DFT results

magnesium zinc telluride (Mg3ZnTe4) [P-43m], (100) slab, terminated by half a plane of Mg over 2 Te, from the bulk band edges; r2SCAN+rVV10; ionization energy: 6.97 eV
hafnium platinum indium antimonide (Hf2Pt2InSb) [I-42d], (112) slab, terminated by InSb over 2 Pt, from the bulk band edges; HSE06; ionization energy: 4.78 eV
columbite CoNb2O6 (010) surface, terminated by 6 O over Co, from the bulk band edges; r2SCAN+U; ionization energy: 7.50 eV
zinc beryllium telluride (ZnBeTe2) [I-42d], (110) slab, terminated by Te over ZnBe, from the bulk band edges; r2SCAN+rVV10; ionization energy: 5.42 eV